First-principles data

HISS predicts that K5AgO2Se (P4/mmm) (ε_[001] = -2%, uniaxial) has a calculated VBM–CBM gap of 3.3 eV. PBEsol+D3(BJ) predicts that C2H2Cl4 (P21/c) (remark: doubtful) has a m_h* (harmonic average over directions) of 3.161 mₑ.